| crystal | symmetry | theory | computed bandgap energy [eV] |
|---|---|---|---|
| PbCdSnS3 | P3m1, trigonal | hybrid DFT (HSE06) | 0.93 |